Calculations on pseudomorphic Co on Ir(100) (3 monolayers) with r²SCAN+rVV10 yield a work function of 4.10 eV, a shortest distance from the first layer to substrate Ir of 2.59 Å, a Bader charge per atom of the first layer of 0.22 e, a magnitude of the top layer's Hirshfeld spin moment per atom of 2.03 μB and a top layer's d-band centre relative to the Fermi level of -1.88 eV. With ωB97X-D3(BJ), we obtain for gaseous AlH3(CO)⁻ (doublet, anion of: carbonyltrihydridoaluminium) a Al-H distance (center to ligand) of 1.628 Å, a Al-C distance of 2.078 Å, a smallest C-Al-H angle of 104 degrees, a largest C-Al-H angle of 112 degrees, a smallest H-Al-H angle of 112 degrees and a largest H-Al-H angle of 113 degrees. With r²SCAN, we obtain for an O atom (bonded to 2 Ga and 1 Zn; 3.95 Å from the defect) at interstitial H (charge -1; as a hydroxyl; nearest metals Ga at 2.4 Å, Ga at 2.4 Å, Ga at 2.5 Å, In at 2.7 Å and In at 2.9 Å) in a-In–Ga–Zn–O with cation ratio In:Ga:Zn = 1:4:1 (remark: not checked against measurements; a learned potential made the glass; metals trap two of the electrons, and in HSE06 such forms are almost never as stable as charge +1; includes a lasting rearrangement of the glass; without the cell's charged background, about 0.2 eV higher per unit of positive charge; with the core hole its sign may differ) an initial-state O 1s binding-energy shift (relative to its element's mean in the defect-free film) of -0.20 eV and an initial-state O 1s binding-energy shift (relative to the same atom without the defect) of -0.10 eV. Calculations on rutile TiO2 with 1 Ti replaced by Al and 1 interstitial lithium in a supercell of 8 formula units (most stable configuration found, cell and ions fully relaxed, P1 symmetry, ideal rutile axes (a ≤ b)) with r²SCAN+rVV10 (remark: not checked against measurements; undoped rutile TiO2 comes out much too soft; includes local shifts around the defects) yield a mean polar displacement of Ti along a of 0.047 Å, a mean polar displacement of Ti along b of 0.001 Å and a mean polar displacement of Ti along c of 0.017 Å. With rev-vdW-DF2, we obtain for 2,2,6,6-tetramethyl-3,5-heptanedione (enol) adsorbed on bare Ru(0001) (molecular adsorbate, areal density 0.63 nm⁻²) a shortest bond from adsorbate O to surface Ru of 2.04 Å. Calculations on migration of the oxygen interstitial in copper dialuminide (CuAl2) in I4/mcm (H2O/H2 atmosphere with 1 bar of each gas, along the fastest direction [001], extrapolated from the dilute regime assuming no compound forms) with r²SCAN + harmonic transition-state theory (remark: not checked against measurements; beyond the dilute limit, so only a formal value) yield a log10 of the permeability in atoms/(m s) (100 °C) of 25.0, a log10 of the permeability in atoms/(m s) (400 °C) of 22.9 and a log10 of the permeability in atoms/(m s) (800 °C) of 22.1. Calculations on the reaction Si-N + HF → Si-F + H-N of one molecule with one Si-N bond in amorphous Si4O5N2 network (a single 1.73 Å bond taken as typical, Si under attack has 2 Si–O and 2 Si–N bonds, leaving N bridges 3 Si with angles of 107° and 129° to the attacked bond) with PBE0-D3(BJ) on r²SCAN+rVV10 geometries (remark: not checked against measurements; a learned potential made the glass) yield an energy of the molecule beside the bond before it reacts (relative to the free gas and the empty glass) of -0.35 eV. Calculations on the Σ3 (111)[1-10] symmetric tilt grain boundary in CsCl-type IrAl (pulled along its normal at 0 K with the lateral lattice held, 32-site bicrystal 4.2 Å across at its narrowest with boundaries 14 Å apart) with GGA-PBEsol (remark: not checked against measurements) yield a change in the ideal tensile strength from the perfect crystal's (that being pulled the same way in its smallest cell) of -16.5 %. Calculations on a C atom (in C4F6; bonded to F and 2 C, and to Si of the surface) of reacted hexafluorobutadiene (turned into C5H3F6 (with CH3 from the slab, on Si)) on α-cristobalite SiO2 (101) with a trimethylsiloxy grafting density of 2.4 nm⁻² and a surface OH density of 2.4 nm⁻² (adsorbed at an areal density of 0.61/nm²) with HSE06 ΔSCF on r²SCAN+rVV10 geometries (remark: not checked against measurements; one of several forms of this termination; other products may be lower) yield a core-level C 1s binding-energy shift (relative to C bonded to 2 C and F in gaseous C4F6) of -2.14 eV. With HSE06 + Boltzmann transport with a constant mean free path, we obtain for BaPdAs in P-6m2 (r2SCAN lattice parameters and atomic positions) (remark: the same calculation in r2SCAN missed its lab check; without dispersion, so weakly bound layers or chains may lie too far apart; so anisotropic that a polycrystal's value can lie far from the mean) an ordinary weak-field Hall coefficient at 295 K (negative if electron-like) (field along a) of 10.7 ×10⁻¹⁰ m³/C, an ordinary weak-field Hall coefficient at 295 K (negative if electron-like) (field along c) of 5.25 ×10⁻¹⁰ m³/C and an ordinary weak-field Hall coefficient at 295 K (negative if electron-like) (averaged over directions) of 8.89 ×10⁻¹⁰ m³/C. With HSE06 ΔSCF on r²SCAN geometries, we obtain for a Zn atom (with a share of the trapped electrons; neighbours O at 2.05, 2.16, 2.17 and 2.24 Å; nearest metal Ga at 2.58 Å; 1.93 Å from the defect) at an O vacancy (charge 0; the missing O was bonded to 2 Ga and 1 Zn; nearest metals Ga at 1.3 Å, Zn at 1.9 Å, Ga at 2.5 Å, Ga at 3.1 Å and Zn at 3.4 Å) in amorphous InGaZnO4 (remark: not checked against measurements; a learned potential made the glass) a core-level Zn 2p binding-energy shift (relative to its element's mean in the defect-free film) of -0.54 eV. With HSE06 (partly with r²SCAN force constants) + T-matrix and Boltzmann transport, we obtain for an Au_Si center in 4H-silicon carbide in P6_3mc (4H phase, h site of the Si sublattice, -1 charge state, spin moment 2 μB, excluding scattering by free carriers, isotropic average) (remark: the same calculation in r2SCAN missed its lab check on dopants that give free carriers; the defect's scattering is probably a little low; leaves out scattering by the defect's spin or reorientation; rough, as it's largely extrapolated to long waves; from a small supercell, whose images affect the defect strongly; the force constants are rough) a lattice thermal conductivity at 300 K (1e21 defects/cm³) of 25.5 W/(m K). With HSE06 on r²SCAN+rVV10 geometries, we obtain for a stack of 5 MoS2 monolayers arranged AbA, BcB, CaC, AbA, BcB from bottom to top (bottom-up stacking notation, uppercase anions) (remark: not checked against measurements) a computed band gap of 1.42 eV. Calculations on Sb on C's site in C in Fd-3m (charge +1) with GGA-PBEsol (remark: from a small supercell, whose images affect the defect strongly) yield a distance from Sb to C (the 4 nearest C) of 1.87 Å and a stretching force constant between Sb and C (the 4 nearest C) of 36.0 eV/Å². Calculations on an isolated neutral As–Ir atom pair (head-on impact, CM-frame energies, lowest electronic state obtained) with scalar-relativistic LDA (remark: not checked against measurements) yield a distance of closest approach (at 1000 eV) of 0.675 Å and a distance of closest approach (at 3000 eV) of 0.500 Å. Calculations on the gas-phase reaction AlH2(OtBu) → AlH(OtBu) + H with a collision-limit estimate on r²SCAN-D4//PBE0-D3(BJ) (remark: not checked against measurements) yield a log10 of an upper bound on the high-pressure rate constant in s⁻¹ (200 °C) of -20.1, a log10 of an upper bound on the high-pressure rate constant in s⁻¹ (300 °C) of -13.7 and a log10 of an upper bound on the high-pressure rate constant in s⁻¹ (400 °C) of -9.1.